Computed values

We ran PBE0-D3(BJ)//ωB97X-D3(BJ) on the gas-phase dissociative ionization e⁻ + NHEt → MeCH=NH⁺ + H + 2 e⁻ (parent molecule: ethylaminyl radical) (remark: not checked against measurements) and found that its thermochemical threshold energy at 0 K is 10.46 eV.
When the reaction C7H5O2* + H* → PhCOOH at a full inhibitor layer of benzoic acid (bound by PhCOOH + NH2* → C7H5O2* + NH3; 4.3 per nm²) on amorphous Si3N4 surface with 4.3 NH2 nm⁻² and 4.3 NH nm⁻² (cell footprint 1.16 nm²) is calculated with transition-state theory on ωB97M-V//r2SCAN+rVV10 (remark: r2SCAN+rVV10 missed its lab check on layers' densities and losses; its edge-sharing tetrahedra may be unusually reactive; one patch of a glass that a learned potential made; other bonds change too; the loss may only thin the layer; the saddle may be that of another motion; the slab has a lower form), the log10 of the net rate per site in s⁻¹, ignoring competing reactions (150 °C) is -25.6, the log10 of the net rate per site in s⁻¹, ignoring competing reactions (250 °C) is -17.1, the log10 of the net rate per site in s⁻¹, ignoring competing reactions (350 °C) is -11.3 and the log10 of the net rate per site in s⁻¹, ignoring competing reactions (450 °C) is -7.1.
We ran r2SCAN with HSE06 band edges on W_i in Ge (remark: an unsure finite-size correction; a lower state may be missing; this method missed its lab check on levels) and found that its zero phonon line (hole capture at charge 0) is 0.45 eV, its relaxation energy (hole capture at charge 0) is 0.43 eV, its mean phonon energy (hole capture at charge 0) is 14 meV, its lower bound on the Huang Rhys factor (hole capture at charge 0) is 31.1 and its classical barrier to nonradiative capture (hole capture at charge 0) is 0.00 eV.
We ran rev-vdW-DF2 on SiF3N(CH3)2 adsorbate on Si-terminated RhSi(011) with the MnP structure (lattice axes b < a < c) and found that its shortest bond from adsorbate N to surface Si is 2.11 Å, its C-N bond length within the adsorbate is 1.50 Å, its N-Si bond length within the adsorbate is 1.77 Å and its longest Si-F bond length within the adsorbate is 1.59 Å.
When regular Ge–Ge bond near the Ge(001)/GeO2 interface (1.1 Å into the Ge from interface 1, total charge 0, reaction: Ge-Ge + H2 → Ge-H + H-Ge) is calculated with HSE06 (remark: one path at one site in one model; the reactants have a lower arrangement; not checked against measurements), the energy of the initial state relative to the neutral site alone and H2 in the gas is 0.76 eV.
We ran B2GP-PLYP-D3(BJ)//ωB97X-D3(BJ) on the gas-phase dissociative electron attachment e⁻ + SiMeBr → SiBr⁻ + CH3 (remark: not checked against measurements) and found that its thermochemical threshold energy at 0 K is 1.71 eV.
When a C atom (in C7H12HfN; bonded to 3 H and N; C-N 1.45 Å) of the adsorbed product of the step O-Hf(C5H5)(NMe2)2* + H2 → O-HfH(C5H5)(NMe2)* + HNMe2 (earlier: HfCp(NMe2)3 binds at O-H and loses NMe2 as HNMe2) on α-cristobalite SiO2 (101) with silanol number αOH = 4.9 nm⁻² (single silanols) (surface concentration Γ = 0.61 nm⁻²) is calculated with HSE06 ΔSCF on r2SCAN+rVV10 geometries (remark: its lab check passed, but had no case like this; the product may have lower forms), the core-level C 1s binding energy (from the vacuum level of the adsorbate-free surface, calibrated to one measured line) is 291.02 eV.
When an O atom (bonded to 3 In and 1 Zn; 3.08 Å from the defect) at an O vacancy holding one H (charge -1; as H on metal; the missing O was bonded to 1 In and 2 Zn; nearest metals Zn at 1.9 Å, Zn at 2.3 Å, Zn at 2.9 Å, In at 2.9 Å and Zn at 3.3 Å) in amorphous 1:1:2 indium-gallium-zinc oxide is calculated with HSE06 on r2SCAN geometries (remark: such values missed their lab check; a learned potential made the glass; it may ionize in a larger cell; metals trap two of the electrons, and in HSE06 such forms are almost never as stable as charge +1; includes a lasting rearrangement of the glass), the quadrupole coupling C_Q of ¹⁷O is -2.54 MHz.
When gaseous GaMe2(NEt2)⁻ (doublet, anion of: (diethylamido)dimethylgallium) is calculated with ωB97X-D3(BJ) (remark: the ion is at best metastable), the zero-point energy is 5.670 eV.
When Zn on Al's site next to a vacancy of Al in Al [Fm-3m] (in the lowest form on its migration path) is calculated with PBEsol (remark: a rival form or path lies close; this method missed its lab check), the lowest principal value of the elastic dipole (positive if it expands the crystal) is -3.9 eV, the middle principal value of the elastic dipole (positive if it expands the crystal) is -3.3 eV and the highest principal value of the elastic dipole (positive if it expands the crystal) is -3.3 eV.
When C_i in cristobalite-like GeSe2 [I-42d, no. 122] is calculated with r2SCAN+rVV10 with HSE06 band edges (remark: a lower state may be missing; a charge may not be stable), the transition level above valence band (+2/+1) is 0.24 eV, the transition level below conduction band (+2/+1) is 2.14 eV, the transition level above valence band (+1/0) is 0.44 eV, the transition level below conduction band (+1/0) is 1.94 eV, the transition level above valence band (-1/-2) is 2.10 eV and the transition level below conduction band (-1/-2) is 0.28 eV.
When gaseous InF2Br⁺ (doublet, cation of: bromodifluoroindium) is calculated with ωB97X-D3(BJ), the zero-point energy is 0.115 eV.
When the initial uptake of isopropoxodimethylaluminium with no inhibitor on clean Cu(111) surface versus an a-HfO2 surface with 6.7 OH groups per nm² (P_prec = 10 Pa) is calculated with transition-state theory on optB88-vdW//r2SCAN+rVV10 (no better than guessing on published processes) (remark: r2SCAN+rVV10 missed its lab check on sticking probabilities; first steps on ideal surfaces, not a film's selectivity; one patch of a glass that a learned potential made; the limits are for a further step that takes 1 s or no time; this approach missed its lab check on selectivity; uptake on Cu(111) may be too high; uptake on HfO2 may be too high), the lower limit of log10 of the uptake rate on Cu(111) over that on HfO2 (350 °C) is -1.3 and the upper limit of log10 of the uptake rate on Cu(111) over that on HfO2 (350 °C) is -0.2.
When tetragonal PbTiO3:In (In_Ti at a head-to-tail 90° DW, wall plane (101)) (net defect charge -1, site x = 0.5, y = 0.5, z = 0.5 in the nonpolar parent's cell, 89 Å² of domain boundary per defect) is calculated with HSE06 on r2SCAN+rVV10 geometries (remark: not checked against measurements; the periodic cell distorts the wall's potential step; uncorrected for its images' field, which can attract the wall), the binding energy to the wall (positive if they attract) is 0.136 eV and the size of its energy difference between the two domains is 0.002 eV.
We ran harmonic transition-state theory on optB88-vdW//rev-vdW-DF2 on the MoO2Cl2* + B* → MoO2Cl* + BCl* step on the (321) surface of Mo (remark: the same calculation in rev-vdW-DF2 missed its lab check on barriers; only an estimate, as no saddle converged) and found that its log10 of the forward rate constant in s⁻¹ (200 °C, per site at unit coverages) is 0.6, its log10 of the forward rate constant in s⁻¹ (300 °C, per site at unit coverages) is 2.9, its log10 of the forward rate constant in s⁻¹ (400 °C, per site at unit coverages) is 4.5 and its log10 of the backward rate constant in s⁻¹ (300 °C, per site at unit coverages) is 3.5.
We ran PBEsol on a single Cu adatom at an A-type step on Cu(111) with Ti in every other edge site (remark: the added element's arrangement is assumed) and found that its energy at the step's foot relative to the terrace is -0.809 eV.
We ran RPBE//rev-vdW-DF2 on NH3* + I* → NH2* + HI* on IrAl(110) (Al/Ir termination) and found that its activation barrier from the separately adsorbed reactants is 1.84 eV.
We ran RPBE//rev-vdW-DF2 on the reaction SiO* → O* + Si* on Si-terminated tetragonal MoSi2(112) precovered with 14.5 O per nm² (1.24 nm² of surface per periodic cell) (remark: not checked against measurements; the surface itself rearranges; the layer rearranges into a higher form than its reference, and a lower one may exist; the layer has a lower arrangement that the search missed; may include a further rebuilding of the surface) and found that its reaction energy (each species adsorbed separately) is 1.18 eV.
When the gas-phase reaction GeCl4 + HF → GeFCl3 + HCl is calculated with transition-state theory on PBE0-D3(BJ) (remark: not checked against measurements; the barrier from the reactants' complex may be much higher), the log10 of the rate per molecule in s⁻¹ under 100 Pa of the co-reactant (200 °C) is -8.7, the log10 of the rate per molecule in s⁻¹ under 100 Pa of the co-reactant (300 °C) is -6.6 and the log10 of the rate per molecule in s⁻¹ under 100 Pa of the co-reactant (400 °C) is -5.1.
We ran harmonic transition-state theory on RPBE//rev-vdW-DF2 on the reaction Ti(CH3CH(CH3)O)4(NH)* → Ti(CH3CH(CH3)OH)(CH3CH(CH3)O)3N* on N/Ti-terminated TiN(100) and found that its log10 of the forward rate constant in s⁻¹ (200 °C) is -0.5, its log10 of the forward rate constant in s⁻¹ (300 °C) is 1.8, its log10 of the forward rate constant in s⁻¹ (400 °C) is 3.4 and its log10 of the backward rate constant in s⁻¹ (300 °C) is 11.6.
When solid Zr(C7H14NO)4 (C7H14NO has SMILES CC(C)N=C([O-])C(C)C) (molecular crystal in the P-1 structure, primitive cell of 4 formula units) is calculated with r2SCAN+rVV10//rev-vdW-DF2 (remark: the same calculation in rev-vdW-DF2 missed its lab check on differences between like compounds), the static sublimation energy (no vibrations) is 162.8 kJ/mol and the sublimation enthalpy at 298 K (estimated as the static energy minus 2RT) is 157.8 kJ/mol.
We ran B2GP-PLYP-D3(BJ)//ωB97X-D3(BJ) on the gas-phase ion-pair process e + H2O2 → OH⁺ + OH⁻ + e (parent molecule: hydrogen peroxide) (remark: not checked against measurements) and found that its thermochemical threshold energy at 0 K is 13.10 eV.
When a free-standing 0.44 nm diameter [001] nanowire of WSi2 [I4/mmm] (9 atoms per repeat, as W3Si6) is calculated with RPBE on rescaled r2SCAN geometries (remark: partly reconstructed from the ideal cut), the density of states at the Fermi level is 0.339 states/(eV atom).
We ran rev-vdW-DF2 on an ordered monolayer of the phosphonic acid C12H27O3P (R-PO(OH)2 → RPO3H* + H*, R = dodecyl, H* on a surface anion) on clean (001) surface of monoclinic HfO2 (remark: this kind of calculation missed its lab check; at one density or more, includes a rearrangement of the surface; at one density or more, protons moved, so the layer isn't quite the equation's product) and found that its packing density with the lowest energy per molecule (out of 2.53 and 3.79) is 2.53 molecules/nm².